Computed values

When NbTaO2N2 (C2/m) (T = 300 K) is calculated with DFT-r2SCAN, the cubic anharmonicity of the forces at classical thermal amplitudes as a percentage of the harmonic term is 13, the percentage contribution of four-phonon processes to the scattering of heat-carrying phonons is 7 and the percentage contribution of tunneling to thermal conductivity is 5.

We ran r²SCAN+U on NiCrO(PO4) (C2/c) (at 300 K) and found that its cubic anharmonicity of the forces at classical thermal amplitudes as a percentage of the harmonic term is 13, its percentage contribution of four-phonon processes to the scattering of heat-carrying phonons is 9 and its percentage contribution of tunneling to thermal conductivity is 3.